[HSE] TlFeBr4(001) [Pnna, #52], t_film = 5.1 Å (remark: not the ground state): surface energy = 0.02 J/m2
[r²SCAN] La2Cu4AlSn3 [P-4m2, #115], neutral Cu vacancy defect (Vac_Cu) (site 2 of 3), pure-element reservoirs, 30-atom supercell: formation energy = 0.70 eV
[HISS] ZrCo2BSi [I4mm], Ga substituting for B, 1 in 5: density of states within about 0.4 eV of the Fermi level = 0.253 states/eV per atom
[r2SCANh+SOC] MgHgZn2Se3S [Cm, #8]: energy of mixing from MgHgZn2Se4 and MgHgZn2S4 in the Cm structure = -8.876 meV/atom
[HISS] Rb2VCl3F(100) [Immm, #71], t_film = 8.4 Å (remark: not the ground state; doubtful: the run may have ended in a false, metastable or unconverged electronic or spin state): work function = 2.32 eV
[GGA-PBEsol] NbW2(10-10) [P-3m1, #164], t_film = 7.8 Å: work function = 4.36 eV
[r²SCAN] YbRu2Ge2(100) [I4/mmm, #139], t_film = 10.5 Å: mean distance to the nearest neighbour = 2.556 Å, distance between the film's outermost nuclei = 8.625 Å, shortest distance between two atoms = 2.386 Å
[r²SCAN] CaNb3O8 [Cm]: density of states within about 0.4 eV of the Fermi level = 0.247 states/eV per atom